Task: estimate the optB88-vdW result for a (100) slab of InGa3 (I4/mmm, No. 139) (4.1 Å slab) (remark: doubtful).
Answer: work function 3.93 eV

Task: estimate the r2SCAN result for the point defect Ni_Pd (site 2 of 3) in Hf3Pd5 (P4/mmm, No. 123) (on 1 of 20 sublattice sites).
Answer: lattice constant a 3.415 Å, lattice constant c 11.69 Å, mean distance from the doped site to its 10 nearest neighbours 2.768 Å and change in volume per atom -0.742 %